First-principles data

Q: What does PBE give for GeSi$_{13}$ [R3m, #160] (-2% uniaxial strain parallel to [1$\bar{1}$00])?
A: The strain energy per atom is 4.063 meV per atom and the σ$_{uniaxial}$ (tensile > 0) is -3.147 GPa.

Q: What does MACE-MPA-0 (machine-learned potential) give for LuDyFe$_{4}$ [F$\bar{4}$3m, #216] (+1.2% isotropic strain within the (001) plane)?
A: The strain energy per atom is 2.253 meV per atom and the average in-plane normal stress (+ tensile, − compressive) is 1.877 GPa.

Task: estimate the PET-MAD-S 1.6 (machine-learned potential) result for LaNiBN [P4/nmm] (+3% biaxial strain in the (100) plane).
Answer: strain energy per atom 14.36 meV per atom and average in-plane normal stress (+ tensile, − compressive) 5.840 GPa

Q: What does PET-MAD-S 1.6+D3(BJ) (machine-learned potential) give for orthorhombic silicon disulfide [Ibam, #72] (-0.75% uniaxial strain parallel to [010])?
A: The strain energy per atom is 0.037 meV per atom and the σ$_{uniaxial}$ (tensile > 0) is -0.057 GPa.

Q: What does MACE-MPA-0 (machine-learned potential) give for Fe$_{3}$Co$_{5}$ [Pmm2, #25] (+1.5% uniaxial strain parallel to [001])?
A: The strain energy per atom is 1.746 meV per atom and the σ$_{uniaxial}$ (tensile > 0) is 3.269 GPa.

Task: estimate the MACE-MPA-0 (machine-learned potential) result for In$_{7}$P$_{3}$Sb$_{4}$ [Imm2, #44] (+1% uniaxial strain parallel to [100]).
Answer: strain energy per atom 0.540 meV per atom and σ$_{uniaxial}$ (tensile > 0) 0.545 GPa

Task: estimate the r2SCAN result for tin disulfide (SnS$_{2}$) [Fd$\bar{3}$m, #227] (-1% uniaxial strain parallel to [110]).
Answer: strain energy per atom 0.583 meV per atom and σ$_{uniaxial}$ (tensile > 0) -0.798 GPa

Task: estimate the PET-OMAD-S (machine-learned potential) result for CdGePAs [R3m, #160] (-2% uniaxial strain parallel to [0001]).
Answer: strain energy per atom 2.387 meV per atom and σ$_{uniaxial}$ (tensile > 0) -1.563 GPa

Task: estimate the PET-OMat-S (machine-learned potential) result for SiGe [P3m1, #156] (-0.75% uniaxial strain parallel to [0001]).
Answer: strain energy per atom 0.604 meV per atom and σ$_{uniaxial}$ (tensile > 0) -1.194 GPa

Q: What does MACE-MPA-0 (machine-learned potential) give for Hf$_{2}$ZrNbO$_{8}$ [Pmm2, #25] ((010) in-plane biaxial strain of +2.4%, no out-of-plane cell relaxation)?
A: The strain energy per atom is 15.29 meV per atom and the average in-plane normal stress (+ tensile, − compressive) is 8.200 GPa.

Task: estimate the PET-MAD-S 1.6 (machine-learned potential) result for TiTa$_{5}$Al$_{2}$C$_{4}$ [P3m1, #156] (-0.8% uniaxial strain parallel to [11$\bar{2}$0]).
Answer: strain energy per atom 0.691 meV per atom and σ$_{uniaxial}$ (tensile > 0) -1.993 GPa

Task: estimate the PBE+D3(BJ) result for cadmium chloride (CdCl$_{2}$) [R$\bar{3}$m, #166] (+3% isotropic strain within the (0001) plane).
Answer: strain energy per atom 7.782 meV per atom and average in-plane normal stress (+ tensile, − compressive) 1.786 GPa

Q: What does rigid-ion Morse (force field) give for MgZn5O6 [P-4m2] (-0.75% uniaxial strain along [100])?
A: The strain energy per atom is 0.203 meV per atom and the σ$_{uniaxial}$ (tensile > 0) is -0.757 GPa.

Q: What does PET-MAD-S 1.6 (machine-learned potential) give for Cu$_{4}$SbAs [P4mm, #99] (+2.25% isotropic strain within the (001) plane)?
A: The strain energy per atom is 5.879 meV per atom and the average in-plane normal stress (+ tensile, − compressive) is 2.590 GPa.

Task: estimate the LDA result for In5Ga3Te3Se5 [Cm] (-2% uniaxial strain along [010]).
Answer: strain energy per atom 2.351 meV per atom and σ$_{uniaxial}$ (tensile > 0) -1.337 GPa

Q: What does r2SCAN give for lanthanum aluminate (LaAlO$_{3}$) [I4/mcm, #140] (+4.5% shear deformation between [110] and [001])?
A: The strain energy per atom is 10.04 meV per atom and the shear component of the stress tensor is 7.031 GPa.

Q: What does PET-OMAD-S (machine-learned potential) give for SrCaF4 [R-3m] (+3% biaxial strain in the (0001) plane)?
A: The strain energy per atom is 9.445 meV per atom and the average in-plane normal stress (+ tensile, − compressive) is 3.316 GPa.

Task: estimate the PBEsol result for GaAlP$_{2}$ [P$\bar{4}$m2, #115] (+1.5% uniaxial strain parallel to [001]).
Answer: strain energy per atom 1.261 meV per atom and σ$_{uniaxial}$ (tensile > 0) 1.397 GPa

Task: estimate the PBE result for Ba$_{2}$SrTi$_{3}$O$_{9}$ [P3m1, #156] (+1.5% isotropic strain within the (001) plane) (remark: doubtful: the cells may differ in a second way, such as a distortion that only some of them made, so their differences needn't come from the stated change).
Answer: strain energy per atom 3.840 meV per atom and average in-plane normal stress (+ tensile, − compressive) 3.492 GPa

Task: estimate the rev-vdW-DF2 result for Zr2SeTe3 [P3m1] (+0.5% biaxial strain in the (0001) plane).
Answer: strain energy per atom 0.495 meV per atom and average in-plane normal stress (+ tensile, − compressive) 0.549 GPa

Task: estimate the PBE+D3(BJ) result for WSSe [P$\bar{3}$m1, #164] (-2.4% uniaxial strain parallel to [1$\bar{1}$00]).
Answer: strain energy per atom 7.844 meV per atom and σ$_{uniaxial}$ (tensile > 0) -5.588 GPa

Task: estimate the PET-OMat-S (machine-learned potential) result for LaAgTa$_{2}$O$_{7}$ [I$\bar{4}$m2, #119] (-3% uniaxial strain parallel to [110]).
Answer: strain energy per atom 6.260 meV per atom and σ$_{uniaxial}$ (tensile > 0) -4.394 GPa

Task: estimate the revPBE result for a two-dimensional crystal of ZnBi$_{2}$Te$_{4}$ (in-plane strain: +2.4%, biaxial).
Answer: strain energy per atom 6.450 meV per atom and average in-plane stress (tensile positive) 1.928 N/m

Q: What does PET-OMat-S (machine-learned potential) give for Ge$_{3}$SiO$_{8}$ [Cmmm, #65] ((100) in-plane biaxial strain of +1.5%, no out-of-plane cell relaxation)?
A: The strain energy per atom is 7.941 meV per atom and the average in-plane normal stress (+ tensile, − compressive) is 8.728 GPa.

Q: What does GFN1-xTB (tight binding) give for Ge$_{2}$Si$_{3}$C$_{5}$ [P3m1, #156] ((0001) in-plane biaxial strain of +3%, no out-of-plane cell relaxation)?
A: The strain energy per atom is 29.51 meV per atom and the average in-plane normal stress (+ tensile, − compressive) is 12.60 GPa.

Task: estimate the MACE-MPA-0 (machine-learned potential) result for B2 IrAl [Pm-3m] (-2% uniaxial strain along [111]).
Answer: strain energy per atom 6.402 meV per atom and σ$_{uniaxial}$ (tensile > 0) -7.783 GPa

Task: estimate the WC result for LiInO2 [I41/amd] (+3% biaxial strain in the (001) plane).
Answer: strain energy per atom 12.49 meV per atom and average in-plane normal stress (+ tensile, − compressive) 5.857 GPa

Q: What does r2SCAN give for c-boron nitride (-2.4% isotropic strain within the (001) plane)?
A: The strain energy per atom is 21.05 meV per atom and the average in-plane normal stress (+ tensile, − compressive) is -24.29 GPa.

Task: estimate the MACE-MPA-0 (machine-learned potential) result for Mn2CoCuSb2 [P-4m2] (+1.5% biaxial strain in the (100) plane).
Answer: strain energy per atom 3.729 meV per atom and average in-plane normal stress (+ tensile, − compressive) 2.173 GPa

Task: estimate the PBE result for CaMg2Sb2 [P-3m1] (+2.4% biaxial strain in the (10-10) plane).
Answer: strain energy per atom 7.589 meV per atom and average in-plane normal stress (+ tensile, − compressive) 1.712 GPa

Task: estimate the PET-MAD-S 1.6+D3(BJ) (machine-learned potential) result for 1T-HfSe2 [P-3m1] (-1.6% uniaxial strain along [11-20]).
Answer: strain energy per atom 2.329 meV per atom and σ$_{uniaxial}$ (tensile > 0) -1.867 GPa

Q: What does PET-OMat-S (machine-learned potential) give for aluminum tantalate (AlTaO$_{4}$) [Pbcn, #60] (+1% uniaxial strain parallel to [010])?
A: The strain energy per atom is 0.964 meV per atom and the σ$_{uniaxial}$ (tensile > 0) is 3.005 GPa.